- orthorhombic AgNi2GaF8 (Cmmm), neutral gallium-on-nickel antisite, 24-atom cell, from the pure elements: r2SCAN+rVV10 (remark: doubtful: it includes the strain energy of another functional's geometry) formation energy -0.15 eV
- monoclinic K2ZnTe2 (C2/c), neutral tellurium-site vacancy, 30-atom cell, from the pure elements: r2SCAN+D4+SOC (remark: doubtful: it includes the strain energy of another functional's geometry) formation energy 3.07 eV
- monoclinic Na2Li2ZrO4 (C2/m), neutral lithium self-interstitial, 27-atom cell, from the pure elements: MACE-MPA-0 (machine-learned potential) formation energy 0.36 eV
- orthorhombic LaYSc2O6 (Pmn21), neutral lanthanum-site vacancy, 40-atom cell, from the pure elements: r²SCAN formation energy 13.28 eV
- Ti4Nb3 (P21/m), neutral Nb vacancy (site 2 of 3), 28-atom cell, Nb-rich: GGA-PBEsol formation energy 1.98 eV
- monoclinic N2H3I3 (P21/m), neutral hydrogen-site vacancy (site 1 of 2), 32-atom cell, from the pure elements: PBEsol+D3(BJ) (remark: doubtful: it includes the strain energy of another functional's geometry) formation energy 2.52 eV
- cubic ZnPo (zinc polonide) (F-43m), neutral interstitial fluorine atom, 32-atom cell, Zn-rich: LDA formation energy -2.33 eV
- Ca4PtBiO (I4mm), neutral Ca-on-Bi antisite, 35-atom cell, from the pure elements: r2SCAN+D3(BJ) (remark: doubtful: it includes the strain energy of another functional's geometry) formation energy 4.69 eV
- hexagonal Y6NiSn2 (P-62m), neutral yttrium-site vacancy (14-fold site), 27-atom cell, from the pure elements: GAM (remark: doubtful: it includes the strain energy of another functional's geometry) formation energy 2.72 eV
- monoclinic Cd2HgZn3S6 (Pm), neutral cadmium-on-zinc antisite (site 1 of 3), 24-atom cell, from the pure elements: PET-MAD-S 1.6 (machine-learned potential) formation energy 0.47 eV
- Ca2RuPt3Si4 (P-4m2), neutral Ru-on-Pt antisite (5-fold site), 30-atom cell, from the pure elements: AM05 (remark: doubtful: it includes the strain energy of another functional's geometry) formation energy 1.31 eV
- GeS (germanium monosulfide), neutral sulfur-site vacancy in a sheet, 32-atom cell, Ge-rich: HSE formation energy 2.03 eV
- Sc2RhIn8 (P4/mmm), neutral In interstitial, 33-atom cell, from the pure elements: HSE (remark: doubtful: it includes the strain energy of another functional's geometry) formation energy 2.34 eV
- TiSi2C3 (Cm), neutral C vacancy (site 2 of 6), 48-atom cell, from the pure elements: HSE formation energy 2.84 eV
- monoclinic K4AuCuAs2 (C2/m), neutral potassium-site vacancy, 32-atom cell, from the pure elements: HSE (remark: doubtful: it includes the strain energy of another functional's geometry) formation energy 1.59 eV
- tetragonal In4AsSb3 (I-42m), neutral arsenic-on-antimony antisite (site 1 of 2), 32-atom cell, from the pure elements: LDA (remark: doubtful: it includes the strain energy of another functional's geometry) formation energy 0.09 eV